| compound | method | result |
|---|---|---|
| SiCl<sub>2</sub>F adsorbed on Ru/Si-terminated CsCl-type RuSi(110) | rev-vdW-DF2 | minimum adsorbate–surface Si–Ru distance 2.35 Å; minimum adsorbate–surface Cl–Ru distance 2.58 Å; F–Si bond distance in the adsorbate 1.61 Å; max. Si-Cl bond length (adsorbate) 2.21 Å |
| Si(CH<sub>3</sub>)(OC(CF<sub>3</sub>)(CHC(CF<sub>3</sub>)(O))) on Ru(0001) | rev-vdW-DF2 | minimum adsorbate–surface Si–Ru distance 2.35 Å; minimum adsorbate–surface C–Ru distance 2.12 Å; minimum adsorbate–surface O–Ru distance 2.21 Å; C–Si bond distance in the adsorbate 1.87 Å; Si–O bond distance in the adsorbate 1.68 Å; max. O-C bond length (adsorbate) 1.40 Å |